{"compound": "W2MoGeSi5 (0 1 0)", "space_group": "#42", "system": "13.6 Å thick film", "method": "PBE", "average DOS within approximately ±0.2 eV of the Fermi level [states/eV per atom]": 0.431}
{"compound": "MnSb", "system": "(10-10) film, about 10 Å thick, with Bi for the outermost Sb", "method": "PBEsol", "average DOS within approximately ±0.2 eV of the Fermi level [states/eV per atom]": 0.676, "spin polarisation near the Fermi level [%]": 4.06, "maximum atom-resolved spin moment [μB]": 3.128}
{"compound": "Na6ZnSn2", "space_group": "#12", "method": "PBEsol", "average DOS within approximately ±0.2 eV of the Fermi level [states/eV per atom]": 0.114}
{"compound": "TiNbCN", "space_group": "P4/mmm", "system": "(110) surface, 8.8 Å film", "method": "WC", "average DOS within approximately ±0.2 eV of the Fermi level [states/eV per atom]": 0.399}
{"compound": "diruthenium phosphide (Ru2P)", "space_group": "#225", "system": "(1 1 1) face, 15.8 Å thick film", "method": "PBEsol", "average DOS within approximately ±0.2 eV of the Fermi level [states/eV per atom]": 1.234}
{"compound": "fluorite-type cobalt disilicide (1 1 1)", "space_group": "#225", "system": "12.3 Å thick film", "method": "PBEsol", "average DOS within approximately ±0.2 eV of the Fermi level [states/eV per atom]": 0.522}
{"compound": "PtNiGeSi (0 1 0)", "space_group": "#26", "system": "11.8 Å thick film", "method": "PBE", "average DOS within approximately ±0.2 eV of the Fermi level [states/eV per atom]": 0.470}
{"compound": "TiGeSi (0 0 1)", "space_group": "#15", "system": "10.8 Å thick film", "method": "PBEsol", "average DOS within approximately ±0.2 eV of the Fermi level [states/eV per atom]": 0.636}
{"compound": "CoFe (0 0 1)", "space_group": "#74", "system": "4.0 Å thick film", "method": "PBE", "average DOS within approximately ±0.2 eV of the Fermi level [states/eV per atom]": 0.764, "spin polarisation near the Fermi level [%]": -63.63, "maximum atom-resolved spin moment [μB]": 2.862}
{"compound": "MoP", "system": "(10-10) film, about 14 Å thick, with As for the outermost P", "method": "PBEsol", "average DOS within approximately ±0.2 eV of the Fermi level [states/eV per atom]": 0.528}
{"compound": "W2MoSi6 (1 0 0)", "space_group": "#12", "system": "11.8 Å thick film", "method": "PBE", "average DOS within approximately ±0.2 eV of the Fermi level [states/eV per atom]": 0.337}
{"compound": "Hf2ZrC3 (10-10)", "space_group": "#164", "system": "11.3 Å thick film", "method": "PBEsol", "average DOS within approximately ±0.2 eV of the Fermi level [states/eV per atom]": 0.485}
{"compound": "IrPd2NiGe2", "space_group": "P21/m", "system": "(010) surface, 3.8 Å film", "method": "rVV10", "average DOS within approximately ±0.2 eV of the Fermi level [states/eV per atom]": 0.750}
{"compound": "pyrite-type PtSb2", "space_group": "Pa-3", "system": "(001) surface, 9.8 Å film", "method": "r2SCAN", "average DOS within approximately ±0.2 eV of the Fermi level [states/eV per atom]": 0.301}
{"compound": "copper aluminum diselenide (CuAlSe2)", "space_group": "#38", "method": "LDA+SOC", "average DOS within approximately ±0.2 eV of the Fermi level [states/eV per atom]": 0.200, "Fermi velocity averaged over the Fermi surface [10⁵ m/s]": 8.491}
{"compound": "Al", "system": "(111) film, about 12 Å thick, with Sb for the outermost Al", "method": "LDA", "remark": "doubtful: the k-mesh, or the interpolation on it, may be too coarse", "average DOS within approximately ±0.2 eV of the Fermi level [states/eV per atom]": 0.412}
{"compound": "MnNiSeTe", "space_group": "P3m1", "method": "PBEsol", "average DOS within approximately ±0.2 eV of the Fermi level [states/eV per atom]": 0.468, "Fermi velocity averaged over the Fermi surface [10⁵ m/s]": 3.860, "spin polarisation near the Fermi level [%]": 37.15, "maximum atom-resolved spin moment [μB]": 3.890}
{"compound": "PdAl", "system": "(001)-cut slab, approx. thickness 7 Å, Ge instead of the outermost Al", "method": "RPBE", "average DOS within approximately ±0.2 eV of the Fermi level [states/eV per atom]": 0.320}
{"compound": "TiNiAl4", "space_group": "#38", "method": "PBE", "average DOS within approximately ±0.2 eV of the Fermi level [states/eV per atom]": 0.539}
{"compound": "SiC", "space_group": "P63/mmc", "system": "(10-10) surface, 7.4 Å film", "method": "r²SCAN+rVV10", "average DOS within approximately ±0.2 eV of the Fermi level [states/eV per atom]": 0.370}
{"compound": "PtCuSn2", "system": "(10-10)-cut slab, approx. thickness 11 Å, Pb instead of the outermost Sn", "method": "LDA", "average DOS within approximately ±0.2 eV of the Fermi level [states/eV per atom]": 0.466}
{"compound": "TaTiS2Se2", "space_group": "#12", "system": "atomically thin sheet, 2 monolayers", "method": "PBE", "average DOS within approximately ±0.2 eV of the Fermi level [states/eV per atom]": 0.437}
{"compound": "Ir2B3 (1 0 0)", "space_group": "#12", "system": "10.5 Å thick film", "method": "PBE", "average DOS within approximately ±0.2 eV of the Fermi level [states/eV per atom]": 0.268}
{"compound": "SbTaSe4", "space_group": "#8", "system": "atomically thin sheet, 2 monolayers", "method": "PBE+D3(BJ)", "average DOS within approximately ±0.2 eV of the Fermi level [states/eV per atom]": 0.301}
{"compound": "AuInAsCl", "space_group": "Pmn21", "method": "PBE", "remark": "doubtful", "average DOS within approximately ±0.2 eV of the Fermi level [states/eV per atom]": 0.130}
{"compound": "TiPt", "system": "(100) film, about 9 Å thick", "method": "r2SCAN", "average DOS within approximately ±0.2 eV of the Fermi level [states/eV per atom]": 1.097}
{"compound": "CrB-type strontium monosilicide (0 0 1)", "system": "8.1 Å thick film", "method": "PBE", "average DOS within approximately ±0.2 eV of the Fermi level [states/eV per atom]": 0.645}
{"compound": "η2-AlCu (1 0 0)", "system": "6.0 Å thick film", "method": "r2SCAN", "average DOS within approximately ±0.2 eV of the Fermi level [states/eV per atom]": 0.413}
{"compound": "CoPt", "system": "(001)-cut slab, approximately 9 Å thick, {311} in cubic notation, with palladium replacing the outermost platinum", "method": "PBEsol", "average DOS within approximately ±0.2 eV of the Fermi level [states/eV per atom]": 1.302, "spin polarisation near the Fermi level [%]": -73.74, "maximum atom-resolved spin moment [μB]": 1.948}
{"compound": "MgCuO2", "space_group": "#141", "method": "LDA", "average DOS within approximately ±0.2 eV of the Fermi level [states/eV per atom]": 0.417}
{"compound": "NiBNBi", "space_group": "#129", "method": "LDA", "average DOS within approximately ±0.2 eV of the Fermi level [states/eV per atom]": 0.278}
{"compound": "TiVSi4", "space_group": "#22", "method": "PBEsol", "average DOS within approximately ±0.2 eV of the Fermi level [states/eV per atom]": 0.326}